Simulation summary

Q: What does HSE06 give for rhombohedral CdHg3Zn3S7 (space group R3m, rhombohedral)?
A: The onset of strong absorption (10 per μm) is 2.860 eV, the reflectance at 589 nm is 20.81 %, the refractive index at 589 nm is 2.651, the extinction coefficient at 589 nm is 0.246, the refractive index at 193 nm is 2.840 and the extinction coefficient at 193 nm is 1.256.

Q: What does HSE06 give for triclinic CoMn2NbO6 (space group P1, triclinic)?
A: The theoretical band gap is 2.7 eV.

Q: What does r2SCAN give for orthorhombic Hf2Ti2Hg2AlGa (space group Pmm2, orthorhombic)?
A: The density is 10.84 g/cm³, the mean distance to the nearest neighbour is 2.846 Å, the lattice constant a is 2.972 Å, the lattice constant b is 11.81 Å, the lattice constant c is 8.297 Å and the mean distance from the Hg site to its 12 nearest neighbours is 3.019 Å.

Q: What does PBEsol give for monoclinic In3Al2As5 (space group C2/m, monoclinic) (using the In3Al2P5 cell parameters)?
A: The density of states within about 0.2 eV of the Fermi level is 0.413 states/eV per atom.